alpha-aluminum oxide, Hᵢ–Vac_O center, charge 0, spin 1/2, about C1 symmetry, nucleus: Al with 1 H at 1.81 Å and 5 O at 1.85 to 2.04 Å, 3.6 Å from the atom with the most spin / DD-PBE0 on HSE06 geometries (remark: this charge is never the stable one) / ²⁷Al quadrupolar coupling constant 4.26 MHz / net unpaired spin inside the atomic Voronoi polyhedron 0.013 electrons
wurtzite aluminum nitride, Si_N, charge +2, spin 3/2, about C3v symmetry, nucleus: Al with 4 N at 1.86 to 1.90 Å, 4.9 Å from the atom with the most spin, mean of 6 alike / r²SCAN on HSE06 geometries / ²⁷Al quadrupolar coupling constant -3.54 MHz / net unpaired spin inside the atomic Voronoi polyhedron 0.007 electrons